Computed values

1. non-crystalline In–Ga–Zn oxide with [In]:[Ga]:[Zn] = 2:1:1, In atom (bonded to 6 O; 3.05 Å from the defect) at interstitial H (charge -1; as a hydroxyl; nearest metals Ga at 2.2 Å, Zn at 2.3 Å, In at 2.4 Å, In at 3.0 Å and In at 3.0 Å): DFT-r2SCAN (remark: such values missed their lab check, which had only other elements; a learned potential made the glass; it may ionize in a larger cell; metals trap two of the electrons, and in HSE06 such forms are almost never as stable as charge +1) ¹¹⁵In NMR quadrupolar coupling parameter C_Q -141 MHz, EFG asymmetry parameter η 0.81
2. R3m-structured InGaZnO4 with 4.9×10²⁰ Nb atoms per cubic centimeter in place of 4% of its Ga atoms, crystal with Ga and Zn in separate layers, periodic array of neutral dopants, at the undoped r2SCAN lattice, site symmetry m, no spin-orbit coupling: LAK on r2SCAN geometries (remark: not checked against measurements) zone-folding-corrected Fermi velocity ratio v_F(doped)/v_F(undoped band) 0.98, Bloch character of the unfolded band at the Fermi energy 97 %, contribution of niobium orbitals to the band on the Fermi surface (FS) 0.8 %, fraction of the band on the replaced host atom prior to doping, at the Fermi surface 0.6 %
3. Si_2O≡Si dangling bond near the Si(001)/HfSiO4 interface, 0.6 Å into the Si from interface 2, the lower (001) face of Si against HfSiO4, total charge 0, reaction: Si-H → H in one of that atom's back bonds: DFT-r2SCAN (remark: one path at one site in one model; only H's modes are counted, with one too many at the saddle; the same calculation in HSE06 missed its lab check) zero-point energy correction to the forward activation energy, with hydrogen -0.049 eV, ZPE correction to the forward barrier (D) -0.035 eV, change in reverse barrier height due to zero-point energy, H case -0.028 eV, zero-point energy correction to the reverse barrier for deuterium -0.020 eV, zero-point energy contribution to ΔE of reaction, with hydrogen -0.021 eV, reaction ZPE change, products minus reactants, with D -0.015 eV
4. monoclinic (P21/c) Hf0.5Zr0.5O2 with La on 6.25% and Gd on 6.25% of cation sites and compensating vacancies on 3.12% of O sites, stress-free, one quasi-random Hf14Zr14La2Gd2O62 cell: DFT-HSE06 mean static dielectric constant at fixed strain 19.5, minimum principal static dielectric constant (clamped, constant strain) 16.9, intermediate principal component of the static permittivity tensor (clamped) 20.2, greatest principal value of the static relative permittivity tensor at zero strain change 21.3